alpha-Al2O3, pair made of a carbon atom occupying an oxygen lattice site and a gallium atom occupying an aluminum lattice site, q = -1, S = 1/2, approximately C1 symmetry by DD-PBE0 on HSE06 geometries -> net spin magnetization summed over all Al sites 0.09 electrons, net spin magnetization summed over all C sites 0.74 electrons, net spin magnetization summed over all Ga sites 0.02 electrons, net spin magnetization summed over all O sites 0.16 electrons